Relaxed structures from a DFT study of Na on Zn's site at the threading edge (a-type) dislocation in ZnO (P63mc)

They can include metastable forms and reference structures, such as a clean host or a free molecule. Learned potentials proposed many of the starting structures, and made any amorphous part.

The defect in the dipole's cell (NaO340Zn339, charge +1), relaxed in r2SCAN:
680
Lattice="27.3351 0 0 1.646 28.0585 -0.0001 0 0 10.4225" pbc="T T T"
Zn 6.194 9.219 0.004
Zn 9.113 9.176 0.009
Zn 19.766 11.265 0.002
Zn 22.876 11.263 0.001
Zn 7.667 12.098 0.009
Zn 21.316 14.077 0.009
Zn 6.095 14.907 0.005
Zn 9.224 14.901 0.006
Zn 4.51 17.703 0.004
Zn 10.795 17.698 0.006
Zn 7.655 17.752 0.006
Zn 15.584 20.354 -0.001
Zn 2.835 20.467 0.001
Zn 6.04 20.538 0.002
Zn 9.261 20.54 0.003
Zn 12.455 20.472 0.004
Zn 17.802 22.914 0.022
Zn 24.769 22.88 0.028
Zn 22.988 25.529 0.001
Zn 19.579 25.551 0.001
Na 21.318 20.154 0.395
O 6.188 9.259 1.945
O 19.852 17.03 1.904
O 22.78 17.003 1.901
O 18.665 20.137 1.866
O 23.954 20.11 1.857
O 21.28 22.709 1.928
O 16.257 0.236 1.985
O 19.637 0.156 1.981
O 23.019 0.18 1.983
O 26.452 0.31 1.982
O 12.834 0.422 1.986
O 2.573 0.497 1.984
O 6.006 0.644 1.99
O 9.404 0.618 1.991
O 17.959 2.904 1.979
O 21.328 2.873 1.978
O 24.713 2.925 1.979
O 14.574 3.021 1.983
O 0.803 3.064 1.981
O 11.146 3.229 1.99
O 4.258 3.275 1.99
O 7.702 3.447 2.006
O 19.665 5.619 1.975
O 22.998 5.622 1.974
O 16.331 5.696 1.977
O 26.351 5.707 1.975
O 2.411 5.88 1.979
O 12.967 5.853 1.982
O 9.528 6.14 1.998
O 5.873 6.19 2
O 21.327 8.416 1.969
O 18.143 8.472 1.969
O 24.515 8.473 1.968
O 15.009 8.628 1.969
O 27.655 8.635 1.967
O 11.968 8.844 1.966
O 3.358 8.87 1.962
O 9.129 9.223 1.951
O 19.77 11.277 1.965
O 22.874 11.274 1.965
O 16.704 11.443 1.966
O 25.945 11.439 1.964
O 1.619 11.691 1.963
O 13.693 11.679 1.966
O 4.568 11.992 1.956
O 10.746 11.966 1.959
O 7.667 12.113 1.963
O 21.317 14.088 1.962
O 18.288 14.245 1.958
O 24.351 14.229 1.956
O 15.295 14.518 1.962
O 27.342 14.517 1.959
O 3.003 14.768 1.961
O 12.302 14.754 1.964
O 6.091 14.913 1.967
O 9.229 14.907 1.968
O 25.727 17.337 1.963
O 16.902 17.352 1.965
O 1.411 17.562 1.96
O 13.884 17.561 1.963
O 4.506 17.704 1.968
O 10.801 17.701 1.969
O 7.656 17.75 1.97
O 15.596 20.349 1.962
O 27.017 20.333 1.959
O 2.832 20.457 1.967
O 6.04 20.528 1.97
O 9.262 20.531 1.971
O 12.459 20.466 1.97
O 24.764 22.84 2.013
O 17.806 22.88 2.009
O 14.362 23.113 1.981
O 28.236 23.071 1.98
O 4.294 23.208 1.977
O 10.997 23.231 1.979
O 7.65 23.262 1.978
O 19.599 25.506 1.993
O 22.968 25.483 1.993
O 26.405 25.618 1.986
O 16.17 25.686 1.987
O 2.53 25.808 1.982
O 5.954 25.945 1.982
O 12.738 25.886 1.985
O 9.345 25.972 1.984
Zn 19.636 2.037 2.596
Zn 16.241 2.121 2.598
Zn 23.031 2.063 2.598
Zn 26.455 2.192 2.598
Zn 12.816 2.309 2.6
Zn 2.574 2.381 2.6
Zn 6.014 2.536 2.604
Zn 9.38 2.512 2.604
Zn 21.332 4.745 2.599
Zn 17.982 4.776 2.6
Zn 24.691 4.799 2.599
Zn 0.746 4.935 2.6
Zn 14.618 4.894 2.601
Zn 4.193 5.145 2.608
Zn 11.199 5.101 2.607
Zn 7.697 5.348 2.614
Zn 19.72 7.481 2.605
Zn 22.936 7.485 2.605
Zn 16.531 7.551 2.606
Zn 26.133 7.561 2.604
Zn 1.922 7.696 2.603
Zn 13.414 7.678 2.605
Zn 4.929 7.89 2.604
Zn 10.396 7.86 2.607
Zn 18.184 10.325 2.607
Zn 21.321 10.269 2.607
Zn 24.462 10.325 2.607
Zn 15.117 10.482 2.605
Zn 27.537 10.488 2.603
Zn 3.207 10.72 2.598
Zn 12.111 10.697 2.6
Zn 6.148 11.086 2.615
Zn 9.166 11.055 2.617
Zn 19.75 13.119 2.607
Zn 22.881 13.116 2.607
Zn 16.698 13.296 2.6
Zn 25.945 13.29 2.599
Zn 1.599 13.549 2.597
Zn 13.71 13.538 2.599
Zn 4.593 13.834 2.608
Zn 10.716 13.811 2.609
Zn 7.658 13.952 2.617
Zn 21.308 15.922 2.58
Zn 18.272 16.091 2.587
Zn 24.361 16.072 2.586
Zn 15.311 16.378 2.599
Zn 27.324 16.376 2.597
Zn 3.005 16.622 2.603
Zn 12.296 16.609 2.605
Zn 6.094 16.766 2.61
Zn 9.214 16.76 2.611
Zn 19.868 18.803 2.622
Zn 22.763 18.769 2.623
Zn 17.06 19.223 2.579
Zn 25.558 19.206 2.576
Zn 1.295 19.421 2.596
Zn 13.991 19.42 2.599
Zn 4.454 19.566 2.6
Zn 7.651 19.613 2.603
Zn 10.843 19.562 2.603
Zn 19.538 21.82 2.594
Zn 23.009 21.763 2.602
Zn 16.031 22.183 2.582
Zn 26.551 22.162 2.578
Zn 2.627 22.319 2.589
Zn 12.653 22.327 2.593
Zn 5.984 22.396 2.595
Zn 9.316 22.399 2.597
Zn 21.279 24.584 2.591
Zn 24.717 24.721 2.593
Zn 17.842 24.763 2.593
Zn 28.18 24.946 2.595
Zn 14.407 24.99 2.596
Zn 4.273 25.084 2.596
Zn 7.655 25.137 2.599
Zn 11.021 25.106 2.599
Zn 19.577 27.4 2.596
Zn 22.977 27.375 2.596
Zn 26.41 27.504 2.596
Zn 16.15 27.575 2.597
Zn 2.532 27.691 2.597
Zn 5.967 27.829 2.599
Zn 12.721 27.772 2.599
Zn 9.344 27.854 2.603
Zn 7.647 8.374 2.781
O 21.332 20.11 2.81
O 21.308 15.88 4.537
O 18.224 16.032 4.546
O 24.407 16.016 4.543
O 16.242 2.138 4.588
O 19.636 2.052 4.586
O 23.03 2.082 4.585
O 26.456 2.221 4.585
O 12.814 2.332 4.592
O 2.576 2.407 4.59
O 6.012 2.544 4.599
O 9.382 2.519 4.599
O 17.983 4.791 4.581
O 21.332 4.76 4.58
O 24.69 4.817 4.58
O 14.619 4.91 4.585
O 0.747 4.958 4.583
O 11.194 5.121 4.596
O 4.201 5.168 4.596
O 7.7 5.319 4.617
O 19.719 7.487 4.573
O 22.936 7.492 4.573
O 16.53 7.553 4.572
O 26.132 7.567 4.57
O 1.923 7.7 4.566
O 13.411 7.678 4.57
O 4.919 7.893 4.561
O 10.398 7.862 4.566
O 7.638 8.071 4.617
O 18.175 10.316 4.571
O 21.32 10.265 4.571
O 24.468 10.319 4.57
O 15.1 10.468 4.571
O 27.551 10.476 4.569
O 3.219 10.719 4.566
O 12.096 10.691 4.57
O 6.169 11.036 4.563
O 9.142 11 4.567
O 19.74 13.101 4.568
O 22.889 13.099 4.568
O 16.669 13.267 4.565
O 25.972 13.264 4.563
O 1.617 13.538 4.567
O 13.69 13.524 4.569
O 4.611 13.81 4.568
O 10.696 13.784 4.571
O 7.657 13.924 4.572
O 15.296 16.363 4.569
O 27.337 16.363 4.566
O 3.018 16.605 4.571
O 12.281 16.59 4.574
O 6.099 16.749 4.575
O 9.208 16.742 4.576
O 19.715 18.688 4.564
O 22.914 18.664 4.566
O 17 19.213 4.553
O 25.619 19.2 4.55
O 1.319 19.409 4.572
O 13.967 19.406 4.574
O 4.462 19.556 4.576
O 7.651 19.605 4.577
O 10.834 19.551 4.577
O 19.44 21.884 4.628
O 23.133 21.857 4.638
O 16.001 22.187 4.589
O 26.586 22.171 4.587
O 2.637 22.325 4.583
O 12.644 22.33 4.585
O 5.986 22.402 4.582
O 9.314 22.403 4.583
O 21.279 24.558 4.608
O 17.831 24.796 4.593
O 24.731 24.764 4.593
O 14.401 25.009 4.59
O 28.186 24.973 4.588
O 4.274 25.103 4.586
O 11.019 25.121 4.588
O 7.655 25.152 4.586
O 19.577 27.406 4.593
O 22.975 27.383 4.592
O 26.414 27.536 4.588
O 16.146 27.6 4.59
O 2.535 27.72 4.587
O 5.966 27.848 4.59
O 12.72 27.791 4.592
O 9.344 27.87 4.592
Zn 21.322 19.754 4.886
Zn 19.636 0.171 5.205
Zn 23.017 0.198 5.201
Zn 16.258 0.251 5.201
Zn 26.454 0.34 5.201
Zn 12.831 0.444 5.202
Zn 2.575 0.523 5.203
Zn 9.403 0.628 5.205
Zn 6.005 0.655 5.205
Zn 17.959 2.917 5.202
Zn 21.327 2.886 5.201
Zn 24.711 2.942 5.199
Zn 14.573 3.034 5.2
Zn 0.805 3.085 5.199
Zn 11.142 3.244 5.2
Zn 4.262 3.295 5.199
Zn 7.701 3.427 5.204
Zn 19.665 5.62 5.2
Zn 22.999 5.625 5.199
Zn 16.328 5.694 5.196
Zn 26.355 5.708 5.192
Zn 12.954 5.85 5.184
Zn 2.428 5.88 5.179
Zn 5.917 6.219 5.162
Zn 9.493 6.154 5.168
Zn 21.327 8.405 5.208
Zn 18.143 8.458 5.207
Zn 24.514 8.46 5.206
Zn 15.012 8.609 5.206
Zn 27.652 8.618 5.204
Zn 11.98 8.833 5.205
Zn 3.342 8.864 5.203
Zn 6.194 9.219 5.216
Zn 9.113 9.176 5.221
Zn 19.763 11.254 5.215
Zn 22.878 11.251 5.215
Zn 16.691 11.418 5.21
Zn 25.955 11.415 5.209
Zn 1.621 11.681 5.202
Zn 13.689 11.667 5.205
Zn 10.733 11.944 5.21
Zn 4.578 11.973 5.208
Zn 7.667 12.098 5.22
Zn 21.315 14.052 5.21
Zn 18.259 14.203 5.213
Zn 24.378 14.189 5.212
Zn 15.282 14.506 5.199
Zn 27.355 14.507 5.198
Zn 12.287 14.74 5.209
Zn 3.017 14.757 5.207
Zn 6.096 14.907 5.216
Zn 9.223 14.901 5.217
Zn 16.899 17.348 5.17
Zn 25.727 17.336 5.168
Zn 1.422 17.556 5.209
Zn 13.873 17.552 5.211
Zn 4.511 17.704 5.214
Zn 10.794 17.699 5.216
Zn 7.655 17.752 5.216
Zn 18.604 20.136 5.241
Zn 24.016 20.118 5.245
Zn 15.561 20.361 5.205
Zn 27.053 20.351 5.204
Zn 2.846 20.47 5.211
Zn 6.043 20.539 5.213
Zn 9.258 20.541 5.214
Zn 12.445 20.475 5.213
Zn 17.776 22.92 5.204
Zn 24.803 22.891 5.205
Zn 14.353 23.138 5.21
Zn 28.247 23.104 5.209
Zn 4.296 23.231 5.207
Zn 10.994 23.25 5.208
Zn 7.65 23.281 5.208
Zn 19.599 25.508 5.194
Zn 22.969 25.487 5.195
Zn 16.163 25.713 5.205
Zn 26.413 25.653 5.205
Zn 2.534 25.84 5.205
Zn 12.735 25.907 5.206
Zn 5.955 25.967 5.205
Zn 9.344 25.99 5.206
Zn 19.818 16.909 5.253
Zn 22.812 16.887 5.252
Zn 21.287 22.656 5.254
O 21.319 19.861 6.822
O 16.893 17.341 7.148
O 25.735 17.327 7.145
O 16.254 0.24 7.193
O 19.637 0.158 7.194
O 23.022 0.184 7.192
O 26.456 0.315 7.193
O 12.83 0.426 7.197
O 2.574 0.498 7.195
O 6.006 0.645 7.202
O 9.403 0.619 7.202
O 17.959 2.905 7.19
O 21.328 2.874 7.189
O 24.714 2.927 7.189
O 14.573 3.022 7.193
O 0.805 3.066 7.192
O 11.145 3.231 7.201
O 4.259 3.276 7.201
O 7.702 3.447 7.217
O 19.665 5.62 7.186
O 22.998 5.623 7.186
O 16.331 5.696 7.188
O 26.351 5.708 7.187
O 2.412 5.88 7.191
O 12.966 5.853 7.193
O 9.527 6.14 7.209
O 5.873 6.191 7.211
O 21.327 8.418 7.181
O 18.143 8.472 7.181
O 24.515 8.473 7.18
O 15.009 8.627 7.181
O 27.655 8.635 7.179
O 11.968 8.843 7.177
O 3.358 8.87 7.173
O 9.129 9.223 7.162
O 6.189 9.259 7.156
O 19.77 11.279 7.178
O 22.874 11.276 7.177
O 16.703 11.441 7.178
O 25.945 11.437 7.176
O 1.62 11.69 7.173
O 13.693 11.677 7.176
O 4.568 11.991 7.167
O 10.746 11.965 7.17
O 7.667 12.113 7.175
O 21.317 14.094 7.164
O 18.282 14.245 7.174
O 24.356 14.231 7.172
O 15.293 14.513 7.172
O 27.344 14.512 7.169
O 3.004 14.768 7.173
O 12.301 14.754 7.175
O 6.092 14.913 7.178
O 9.228 14.907 7.179
O 19.837 17.012 7.188
O 22.793 16.991 7.186
O 1.415 17.564 7.176
O 13.88 17.562 7.178
O 4.507 17.705 7.178
O 10.799 17.702 7.18
O 7.656 17.751 7.181
O 18.601 20.183 7.201
O 24.018 20.166 7.203
O 27.028 20.335 7.171
O 15.585 20.35 7.174
O 2.838 20.461 7.179
O 6.042 20.529 7.182
O 9.26 20.532 7.183
O 12.453 20.469 7.181
O 17.777 22.915 7.198
O 24.801 22.882 7.199
O 14.357 23.115 7.195
O 28.243 23.075 7.193
O 4.296 23.21 7.188
O 10.995 23.233 7.19
O 7.65 23.263 7.189
O 19.588 25.514 7.191
O 22.98 25.492 7.191
O 26.416 25.631 7.197
O 16.161 25.696 7.198
O 2.533 25.811 7.193
O 5.955 25.946 7.194
O 12.735 25.888 7.196
O 9.344 25.973 7.195
O 21.287 22.71 7.256
Zn 19.636 2.039 7.808
Zn 16.241 2.124 7.808
Zn 23.032 2.066 7.807
Zn 26.456 2.197 7.809
Zn 12.815 2.312 7.811
Zn 2.575 2.382 7.812
Zn 6.015 2.537 7.816
Zn 9.379 2.513 7.815
Zn 21.332 4.745 7.811
Zn 17.983 4.777 7.811
Zn 24.691 4.8 7.81
Zn 0.747 4.937 7.811
Zn 14.618 4.895 7.812
Zn 4.193 5.146 7.819
Zn 11.199 5.102 7.818
Zn 7.697 5.348 7.825
Zn 19.72 7.482 7.817
Zn 22.936 7.485 7.816
Zn 16.531 7.551 7.817
Zn 26.132 7.562 7.816
Zn 1.922 7.696 7.815
Zn 13.413 7.678 7.817
Zn 4.929 7.89 7.816
Zn 10.396 7.86 7.818
Zn 18.185 10.325 7.82
Zn 21.321 10.271 7.82
Zn 24.461 10.325 7.819
Zn 15.115 10.48 7.817
Zn 27.538 10.487 7.816
Zn 3.208 10.72 7.808
Zn 12.11 10.696 7.811
Zn 6.148 11.085 7.826
Zn 9.166 11.055 7.829
Zn 19.753 13.123 7.817
Zn 22.879 13.121 7.816
Zn 16.694 13.291 7.814
Zn 25.948 13.287 7.813
Zn 1.602 13.547 7.807
Zn 13.707 13.535 7.809
Zn 4.594 13.834 7.82
Zn 10.715 13.81 7.821
Zn 7.658 13.952 7.829
Zn 21.308 15.916 7.834
Zn 18.247 16.088 7.82
Zn 24.384 16.073 7.818
Zn 15.305 16.373 7.801
Zn 27.328 16.371 7.798
Zn 3.009 16.621 7.815
Zn 12.291 16.607 7.816
Zn 6.095 16.765 7.822
Zn 9.212 16.759 7.823
Zn 19.945 18.887 7.761
Zn 22.68 18.862 7.755
Zn 17.014 19.186 7.798
Zn 25.606 19.169 7.796
Zn 1.308 19.423 7.809
Zn 13.979 19.422 7.811
Zn 4.458 19.566 7.813
Zn 7.651 19.613 7.816
Zn 10.839 19.562 7.815
Zn 19.467 21.919 7.779
Zn 23.102 21.888 7.776
Zn 16.022 22.183 7.797
Zn 26.564 22.164 7.796
Zn 2.633 22.322 7.803
Zn 12.649 22.329 7.806
Zn 5.985 22.397 7.808
Zn 9.315 22.4 7.809
Zn 21.28 24.634 7.778
Zn 17.832 24.789 7.809
Zn 24.731 24.753 7.811
Zn 14.403 24.993 7.809
Zn 28.185 24.95 7.807
Zn 4.275 25.086 7.808
Zn 7.655 25.138 7.811
Zn 11.019 25.107 7.811
Zn 19.573 27.406 7.803
Zn 22.981 27.383 7.803
Zn 26.415 27.515 7.808
Zn 16.146 27.584 7.808
Zn 2.535 27.694 7.809
Zn 5.967 27.83 7.811
Zn 12.72 27.774 7.811
Zn 9.344 27.855 7.814
Zn 7.647 8.373 7.993
O 19.904 18.83 9.676
O 22.713 18.807 9.668
O 16.238 2.147 9.798
O 19.636 2.062 9.797
O 23.034 2.091 9.795
O 26.457 2.221 9.797
O 12.813 2.332 9.803
O 2.576 2.406 9.802
O 6.011 2.543 9.811
O 9.382 2.519 9.811
O 17.983 4.795 9.792
O 21.332 4.765 9.791
O 24.691 4.822 9.791
O 14.617 4.914 9.796
O 0.747 4.959 9.794
O 11.193 5.122 9.807
O 4.2 5.168 9.807
O 7.699 5.319 9.828
O 19.72 7.491 9.785
O 22.936 7.496 9.784
O 16.531 7.557 9.783
O 26.132 7.571 9.782
O 1.921 7.702 9.778
O 13.412 7.682 9.781
O 4.919 7.893 9.773
O 10.399 7.862 9.778
O 7.638 8.07 9.828
O 18.179 10.323 9.783
O 21.32 10.27 9.783
O 24.465 10.325 9.783
O 15.106 10.474 9.783
O 27.546 10.482 9.781
O 3.218 10.719 9.777
O 12.097 10.692 9.781
O 6.169 11.036 9.775
O 9.142 11.001 9.779
O 19.75 13.113 9.778
O 22.881 13.111 9.777
O 16.685 13.282 9.78
O 25.956 13.279 9.778
O 1.615 13.537 9.778
O 13.692 13.524 9.78
O 4.61 13.811 9.779
O 10.697 13.784 9.782
O 7.657 13.924 9.783
O 21.308 15.903 9.781
O 18.249 16.07 9.777
O 24.381 16.056 9.775
O 15.299 16.359 9.774
O 27.334 16.359 9.771
O 3.016 16.605 9.782
O 12.283 16.59 9.785
O 6.098 16.75 9.786
O 9.208 16.743 9.787
O 17.011 19.176 9.765
O 25.606 19.16 9.762
O 1.302 19.409 9.784
O 13.983 19.407 9.787
O 4.456 19.556 9.788
O 7.651 19.605 9.79
O 10.841 19.551 9.79
O 19.474 21.915 9.809
O 23.092 21.885 9.81
O 16.023 22.18 9.803
O 26.562 22.162 9.804
O 2.63 22.323 9.796
O 12.65 22.328 9.798
O 5.984 22.401 9.794
O 9.316 22.402 9.795
O 21.278 24.687 9.786
O 17.835 24.793 9.811
O 24.726 24.757 9.813
O 14.404 25.004 9.801
O 28.183 24.967 9.8
O 4.273 25.1 9.798
O 11.02 25.118 9.8
O 7.655 25.15 9.798
O 19.569 27.434 9.8
O 22.984 27.411 9.8
O 26.415 27.534 9.801
O 16.145 27.6 9.803
O 2.534 27.717 9.799
O 5.966 27.846 9.802
O 12.72 27.788 9.803
O 9.344 27.869 9.804
Zn 18.628 20.125 10.324
Zn 23.986 20.103 10.318
Zn 19.636 0.181 10.414
Zn 23.026 0.211 10.415
Zn 16.249 0.265 10.416
Zn 26.455 0.34 10.414
Zn 12.829 0.444 10.415
Zn 2.575 0.521 10.415
Zn 9.403 0.627 10.417
Zn 6.005 0.653 10.416
Zn 17.958 2.921 10.413
Zn 21.329 2.891 10.413
Zn 24.715 2.947 10.411
Zn 14.57 3.039 10.412
Zn 0.806 3.086 10.41
Zn 11.142 3.245 10.412
Zn 4.262 3.295 10.411
Zn 7.701 3.427 10.416
Zn 19.665 5.624 10.411
Zn 23 5.628 10.41
Zn 16.328 5.698 10.407
Zn 26.357 5.712 10.404
Zn 2.427 5.882 10.391
Zn 12.953 5.853 10.396
Zn 5.917 6.219 10.373
Zn 9.492 6.154 10.38
Zn 21.327 8.41 10.419
Zn 18.144 8.463 10.418
Zn 24.514 8.465 10.417
Zn 15.014 8.614 10.417
Zn 27.65 8.623 10.415
Zn 11.98 8.835 10.418
Zn 3.342 8.864 10.415
Zn 16.697 11.429 10.42
Zn 25.95 11.427 10.419
Zn 1.621 11.681 10.415
Zn 13.689 11.666 10.417
Zn 10.733 11.944 10.421
Zn 4.578 11.973 10.419
Zn 18.278 14.229 10.42
Zn 24.359 14.217 10.419
Zn 15.282 14.502 10.413
Zn 27.354 14.503 10.412
Zn 12.288 14.74 10.421
Zn 3.015 14.756 10.419
Zn 22.788 17.037 10.356
Zn 19.841 17.056 10.357
Zn 16.887 17.328 10.42
Zn 25.741 17.315 10.42
Zn 1.419 17.554 10.417
Zn 13.875 17.551 10.419
Zn 27.028 20.341 10.421
Zn 21.284 22.829 10.366
Zn 14.365 23.131 10.42
Zn 28.233 23.095 10.42
Zn 4.292 23.228 10.419
Zn 10.998 23.247 10.42
Zn 7.65 23.279 10.419
Zn 26.412 25.65 10.419
Zn 16.163 25.712 10.419
Zn 2.532 25.836 10.417
Zn 12.737 25.904 10.418
Zn 5.954 25.965 10.417
Zn 9.345 25.988 10.418
